r2SCAN+rVV10 predicts that tetragonal CuAlGeTe4 (I-4, No. 82) has an E_f of -0.25 eV atom⁻¹.
r2SCAN+rVV10 predicts that monoclinic ThCCl (C2/m, No. 12) has an E_f of -1.49 eV atom⁻¹.
DFT-r2SCAN predicts that chalcopyrite cadmium tin diphosphide has an E_f of -0.18 eV atom⁻¹. In the lab, it shows a formation enthalpy of -89.8 kJ/mol.
DFT-r2SCAN gives orthorhombic Ti3Zn2Ga (Cmmm, No. 65) (ISPIN = 1) an E_f of -0.34 eV atom⁻¹.